r2SCAN gives a vacant O site with 2 neighboring Hf exchanged for 2 La near the boundary between an amorphous HfO2 film and the underlying amorphous SiO2 (1.2 Å deep in a-HfO2, measured from interface 1) (remark: one site in one model; one charge is only metastable; the glass itself may hold the carrier; the same calculation in HSE06 missed its lab check) a (-1/-2) charge transition level above the VBM of amorphous HfO2 of 4.74 eV.
HISS predicts that missing O atom near the interface of amorphous HfO2 with amorphous Al2O3 (0.1 Å from interface 1 in a-Al2O3, coordinated by 1 Al and 2 Hf) (remark: one site in one model; one charge is only metastable; the glass itself may hold the carrier; the defect moves or rebonds away from this site; a nearby site is lower; a lower state of another sort isn't counted; a lower structure may be missing; the same calculation in HSE06 missed its lab check) has a (+2/+1) charge transition level above the VBM of amorphous HfO2 of 6.54 eV.